Calculated properties

| crystal | space group | case | measured | functional | remark | result |
|---|---|---|---|---|---|---|
| VSnS4 | - | sheet, on the lattice of NbSnS4 | - | DFT-PBEsol | without LO-TO splitting | highest phonon wavenumber at q = 0 (without LO–TO splitting) 322 cm⁻¹ |
| ordered Ge0.1875Si0.8125 | Cm | - | - | GFN1-xTB (tight binding) | - | calculated lowest direct bandgap 0.536 eV |
| ordered Ta0.25Nb0.75As0.5P0.5 | Cm | - | - | TPSS | doubtful: it includes the strain energy of another functional's geometry | heat of formation -0.82 eV/atom |
| intermetallic Ni2PdSn | Fm-3m | - | - | WC | - | calculated bandgap 0.00 eV |
| rock-salt ScAs | Fm-3m | - | formation enthalpy -272.7 kJ/mol (NaCl type, 298 K) | DFT-PBE | - | heat of formation -1.38 eV/atom |
| NbMoN2 | P-3m1 | -3% biaxial strain in the (0001) plane | - | DFT-PBEsol | - | density of states within about 0.2 eV of the Fermi energy 0.448 states/eV per atom; E_strained − E_unstrained 42.59 meV/atom; mean biaxial stress (tension positive) -22.18 GPa |
| ordered Si2.5Ge0.5N4 | Pm | +2.4% strain along the [010] axis, no transverse cell relaxation | - | DFT-PBEsol | - | average electron effective mass 0.48 m₀ |
| intermetallic Ti3WIrCu5 | Amm2 | - | - | DFT-r2SCAN | - | volume 13.7 Å^3/atom |